DFT results

| Formula | Case | Theory | Remark | Total in-plane IR intensity per cell (both components added) [km/mol] |
|---|---|---|---|---|
| hydroxylated α-cristobalite SiO2(101) (single silanols, 4.9 OH/nm²) | band of the O-H stretch of OH bonded to Si (one mode per cell) at the reacting site before the step Hf-O-H* + TiCl4 → Hf-O-TiCl3* + HCl (earlier: HfCl4 binds at O-H and loses Cl as HCl, then H2O replaces the grafted group's Cl with OH, releasing HCl (three times)), cell area 1.6 nm² | GGA-PBEsol | not checked against measurements; rough, from few k-points | 200 |